GaN with 16.7% cation-site Sc doping in the layered-hexagonal (h-BN-type) phase, layers held planar, -1% biaxial strain relative to the wurtzite phase's (0001) plane, one Ga40Sc8N48 SQS cell
functional: r²SCAN+rVV10
effective coordination number of Ga: 3.0
mean bond length of Ga: 1.832 Å
effective coordination number of Sc: 3.9
mean bond length of Sc: 2.023 Å
effective coordination number of N: 3.0
mean bond length of N: 1.853 Å

wurtzite AlN with Ca on 16.7% of the cation sites and Zr on 16.7% of the cation sites, (0001) film at -1% biaxial strain, one quasi-random Al32Ca8Zr8N48 cell
functional: GGA-PBEsol
remark: not checked against measurements
longitudinal sound speed along c at open circuit: 8.12 km/s

(110) face of bare tungsten, ordered monolayer of the amine C6H7N (R-NH2 → RNH2*, R = phenyl), 2-molecule cell, 4.04 molecules/nm²
functional: rev-vdW-DF2
mean number of bonds to the surface: 3 per molecule
mean bond length from the molecule's N to the surface's W: 2.34 Å
mean bond length from the molecule's C to the surface's W: 2.36 Å

Mo(cyclo[C(CHCH3)CHCHCHCHCH])(PhEt) adsorbed on Mo(110) precovered with 9.1 O per nm², 1.75 nm² cell, PhEt: ethylbenzene
functional: rev-vdW-DF2
remark: this method missed its lab check on clean surfaces; it binds differently on the clean surface
change in adsorption energy from the clean surface (positive if weaker): 2.08 eV